* LiAgO [Cmmm]: LDA (remark: doubtful: the cell and its end members may not have kept one structure) energy of mixing from Li2O and Ag2O in the P42/mnm structure -44.63 meV/atom